Within r2SCAN+rVV10 with HSE06 band edges, the Li2SiO3(100)/Au(001) interface is found to have an n-type Schottky barrier of 4.34 eV. the Au(110)/1L phosphorene junction was studied in r2SCAN+rVV10, where its unrelaxed W_sep equals 1.160 J/m², its interlayer spacing at the contact equals 2.397 Å, its contact work function equals 5.055 eV and its vacuum level shift on adding the 2D layer equals -0.477 eV. Within r2SCAN+rVV10 with HSE06 band edges, tetragonal TaAs(101) on cubic Y3Al5O12(110) (remark: this method failed a lab check: a barrier's change between two metals on one substrate) is found to have an n-type Schottky barrier of 2.23 eV and a p-type Schottky barrier of 4.02 eV. Within r2SCAN+rVV10 with HSE06 band edges, the tetragonal CoF2(100)/cubic YPtSb(110) heterointerface is found to have a barrier height for holes going from the film to the substrate of -3.27 eV and a barrier height for electrons going from the substrate to the film of 1.06 eV. Within r2SCAN, an YSe/3C-SiC(110) Schottky junction is found to have an interfacial energy of 1.94 J/m². Within HSE06+SOC, the Ga0.5Al0.5N/Ga0.375Al0.625N interface (substrate: Al0.9375Ga0.0625N(0001)) (remark: this method failed a lab check: barrier for holes) is found to have a barrier height for holes going from the first layer to the second layer of 0.143 eV. PdSi on diamond(111) was studied in r2SCAN with HSE06 band edges (remark: this method failed its lab check), where its n-type Schottky barrier equals 4.50 eV and its p-type Schottky barrier equals 0.79 eV. Within r2SCAN, ScAs on c-BN(001) is found to have an interfacial energy of 3.43 J/m². In(101) on YF3(010) (β-YF3 structure) was studied in r2SCAN+rVV10 (remark: this method failed a lab check: a work of adhesion's change between two substrates), where its reversible work per unit area to separate the interface into two free surfaces equals 0.26 J/m², its min(W_sep, 2γ_metal) equals 0.26 J/m² and its contact angle θ equals 119 degrees. Within r2SCAN, a RuGa/α-Ga2O3(11-20) Schottky junction is found to have an interfacial energy of 1.19 J/m². a film of tetragonal NbRu(111) on tetragonal BaTe3(100) was studied in r2SCAN+rVV10 (remark: this method failed a lab check: work of separation), where its work per unit area to separate the interface into two free surfaces equals 3.21 J/m². Within a dielectric-dependent hybrid+SOC, β-AlGaO3/β-Al0.25Ga1.75O3 on β-Ga2O3(001) is found to have a barrier height for electrons going from the first layer to the second layer of -0.720 eV, a calculated bandgap of the first layer of 6.044 eV and a calculated bandgap of the second layer of 5.231 eV. Within r2SCAN with HSE06 band edges, Zr3Si2 on InGaAs2(110) (remark: this method failed its lab check) is found to have an n-type Schottky barrier of -0.06 eV and a p-type Schottky barrier of 0.58 eV. a Hf/H-terminated diamond(110) Schottky junction was studied in r2SCAN with HSE06 band edges (remark: this method failed its lab check), where its n-type Schottky barrier equals 4.85 eV and its p-type Schottky barrier equals 0.45 eV. Mo0.75W0.25Te2 on WTeSe was studied in HSE06 with r2SCAN's spin-orbit shift, where its calculated bandgap of the bottom layer equals 1.493 eV and its calculated bandgap of the top layer equals 1.328 eV. Within r2SCAN, a TiNi/Ga2AsSb(001) Schottky junction is found to have an interfacial energy of 0.39 J/m². a ScAu/β-Ga2O3(001) Schottky junction was studied in r2SCAN, where its interfacial energy equals -3.18 J/m². Within r2SCAN, Si→Te substitution at the Sc3Si5(11-20)/Si(001) junction interface (1.12×10¹⁴ atoms/cm²) (remark: a lone dopant may differ; an idealized interface; this method failed its lab check) is found to have an energy change on moving the impurity from bulk silicon to the interface of -2.54 eV, an energy of segregation to the interface from within Sc3Si5 of -0.41 eV, a partitioning energy (bulk Sc3Si5 minus bulk Si) of -2.13 eV and a change in electron barrier height upon doping of 0.02 eV. the cubic SiGe(110)/tetragonal InGaP2(112) [zincblende (110)] heterointerface, coincidence cell 2 was studied in r2SCAN+rVV10 with dielectric-dependent hybrid r2SCAN band edges (remark: not checked against measurements), where its barrier height for holes going from the film to the substrate equals 0.65 eV and its barrier height for electrons going from the substrate to the film equals -0.23 eV. Within HSE06, Si→N substitution at the Er3Si5(11-21)/Si(001) junction interface (1.69×10¹⁴ atoms/cm²) (remark: another sort of site lies lower; a lone dopant may differ; an idealized interface; the same calculation in r2SCAN failed its lab check) is found to have an energy difference ΔE for Si-site substitution in bulk-like Si, measured from the main interface site of 2.49 eV, an energy for Si-site substitution in the third atomic layer of Si with respect to the main interfacial site of 1.52 eV, an energy on the Si site in the first atomic layer of Er3Si5 relative to the main interface site of 0.00 eV, an E_rel of the interface interstitial vs. the main interface site of -0.99 eV, a relative energy of the impurity substituting for Si at the interface, referenced to the main interface site of 0.00 eV and an energy at the Si site in bulk Er3Si5 relative to the main interface site of 0.81 eV. Within r2SCAN, crystalline AlOs on a HfO2 substrate, with 7 O/nm² at the interface (remark: a learned potential made the glass; this method failed its lab check) is found to have a WF_eff of 4.230 eV. a film of hexagonal ZnS(10-10) [4H polytype] on tetragonal Bi2O2Se(101) was studied in r2SCAN+rVV10, where its work per unit area to separate the interface into two free surfaces equals 0.62 J/m², its minimum interfacial distance equals 2.42 Å and its interface dipole potential step ΔV equals 0.99 eV. crystalline Mo3Pt on a HfO2 substrate, with 4.5 O/nm² at the interface was studied in r2SCAN (remark: a learned potential made the glass; this method failed its lab check), where its WF_eff equals 4.537 eV. F-43m GaP(110) on F-43m AlAs(110) was studied in HSE06, where its barrier height for holes going from the film to the substrate equals -0.07 eV.